{"compound": "Pd₂AsTe (010)", "space_group": "#14", "system": "d_slab = 16.1 Å", "method": "PET-MAD-S 1.6 (machine-learned potential)", "surface energy σ [J m-2]": 0.6}
{"compound": "Y₅SiSe₄ (100)", "space_group": "#87", "system": "d_slab = 13.6 Å", "method": "MS1", "remark": "doubtful: it includes the strain energy of another functional's geometry", "surface energy σ [J m-2]": 0.9}
{"compound": "ZrZn₃ (0001)", "space_group": "#194", "system": "d_slab = 8.6 Å", "method": "HSE06", "remark": "doubtful: it includes the strain energy of another functional's geometry", "surface energy σ [J m-2]": 1.5}
{"compound": "BaSn₂Te₃ (010)", "space_group": "#15", "system": "d_slab = 9.9 Å", "method": "HSE06", "surface energy σ [J m-2]": 0.2}
{"compound": "MnAu₂Zn (110)", "space_group": "#225", "system": "d_slab = 4.4 Å", "method": "HSE06", "remark": "doubtful: it includes the strain energy of another functional's geometry", "surface energy σ [J m-2]": 0.9}
{"compound": "Pd₂In (001)", "space_group": "#62", "system": "d_slab = 16.5 Å", "method": "HSE06", "remark": "doubtful: it includes the strain energy of another functional's geometry", "surface energy σ [J m-2]": 1.3}
{"compound": "ZrTi2Ni9", "space_group": "R-3m", "system": "(0001) surface, 6.2 Å film", "method": "EAM (force field)", "surface energy σ [J m-2]": 1.8}
{"compound": "Sc₅Sb₄S (110)", "space_group": "#139", "system": "d_slab = 11.4 Å", "method": "r2SCAN+SOC", "remark": "doubtful: it includes the strain energy of another functional's geometry", "surface energy σ [J m-2]": 0.5}
{"compound": "CaAgGe₂ (010)", "space_group": "#11", "system": "d_slab = 6.4 Å", "method": "HSE06", "remark": "doubtful: it includes the strain energy of another functional's geometry", "surface energy σ [J m-2]": 0.7}
{"compound": "NbW₂Mo₃ (010)", "space_group": "#65", "system": "d_slab = 14.2 Å", "method": "PBEsol", "surface energy σ [J m-2]": 4.2}
{"compound": "Ag4CuIn", "space_group": "P3m1", "system": "(11-20) surface, 8.8 Å film", "method": "HSE12", "remark": "doubtful: it includes the strain energy of another functional's geometry", "surface energy σ [J m-2]": 0.7}
{"compound": "rutile MoO2", "space_group": "P42/mnm", "system": "(110) surface, 13.1 Å film", "method": "r2SCAN", "surface energy σ [J m-2]": 1.2}
{"compound": "K2Cd3SnP4", "space_group": "Cm", "system": "(010) surface, 8.6 Å film", "method": "HSE06", "remark": "doubtful: it includes the strain energy of another functional's geometry", "surface energy σ [J m-2]": 0.5}
{"compound": "VMoAs4", "space_group": "Cm", "system": "(010) surface, 6.5 Å film", "method": "HSE12s", "remark": "doubtful: it includes the strain energy of another functional's geometry", "surface energy σ [J m-2]": 1.6}
{"compound": "Mg₂YNi (010)", "space_group": "#63", "system": "d_slab = 9.9 Å", "method": "HSE06", "remark": "doubtful: it includes the strain energy of another functional's geometry", "surface energy σ [J m-2]": 0.9}
{"compound": "Y2ScAu2", "space_group": "P4/mbm", "system": "(100) surface, 11.9 Å film", "method": "PET-OMAD-S (machine-learned potential)", "surface energy σ [J m-2]": 1.3}
{"compound": "magnesium sulphate (100)", "space_group": "#141", "system": "d_slab = 9.9 Å", "method": "HSE06", "surface energy σ [J m-2]": 0.3}
{"compound": "SrMgCu2Zn2", "space_group": "P-3m1", "system": "(11-20) surface, 6.4 Å film", "method": "SevenNet-0 (machine-learned potential)", "surface energy σ [J m-2]": 0.7}
{"compound": "HfCu₂Si₂ (100)", "space_group": "#139", "system": "d_slab = 3.7 Å", "method": "PBEsol", "surface energy σ [J m-2]": 2.0}
{"compound": "AgSnBi (100)", "space_group": "#107", "system": "d_slab = 5.0 Å", "method": "LDA", "surface energy σ [J m-2]": 0.6}
{"compound": "MgPd8", "space_group": "I4/mmm", "system": "(100) surface, 16.5 Å film", "method": "r2SCAN+SOC", "remark": "doubtful: it includes the strain energy of another functional's geometry", "surface energy σ [J m-2]": 1.8}
{"compound": "zinc metasilicate (010)", "space_group": "#30", "system": "d_slab = 14.4 Å", "method": "vdW-DF3-opt2", "remark": "doubtful: it includes the strain energy of another functional's geometry", "surface energy σ [J m-2]": 1.1}
{"compound": "Rh₂CuAl₃ (110)", "space_group": "#123", "system": "d_slab = 8.3 Å", "method": "PBEsol", "surface energy σ [J m-2]": 1.8}
{"compound": "La₂OSe₂ (100)", "space_group": "#36", "system": "d_slab = 8.3 Å", "method": "r2SCAN+rVV10", "surface energy σ [J m-2]": 1.0}
{"compound": "PtCu₆ (001)", "space_group": "#139", "system": "d_slab = 11.4 Å", "method": "PET-OMat-S (machine-learned potential)", "surface energy σ [J m-2]": 1.6}
{"compound": "Ta₄W₅ (101)", "space_group": "#139", "system": "d_slab = 9.1 Å", "method": "PBEsol", "surface energy σ [J m-2]": 3.6}
{"compound": "TiVO₄ (100)", "space_group": "#51", "system": "d_slab = 7.6 Å", "method": "SevenNet-0 (machine-learned potential)", "surface energy σ [J m-2]": 0.5}
{"compound": "VSn (101̄1)", "space_group": "#191", "system": "d_slab = 7.6 Å", "method": "r2SCAN", "surface energy σ [J m-2]": 1.7}
{"compound": "pyrite-type SiN₂ (001)", "system": "d_slab = 11.1 Å", "method": "PBEsol", "surface energy σ [J m-2]": 2.5}
{"compound": "VRh₂Pt (100)", "space_group": "#40", "system": "d_slab = 4.3 Å", "method": "r2SCAN", "surface energy σ [J m-2]": 2.2}
{"compound": "W₂PtPd₃ (110)", "space_group": "#25", "system": "d_slab = 6.8 Å", "method": "PBEsol", "surface energy σ [J m-2]": 2.3}
{"compound": "CaBi", "space_group": "P4/mmm", "system": "(110) surface, 7.9 Å film", "method": "LDA", "remark": "doubtful: it includes the strain energy of another functional's geometry", "surface energy σ [J m-2]": 0.6}